DFT results

We ran PBEsol on Ti2Mg (Cmcm) and found that its volume is 17.9 Å^3/atom.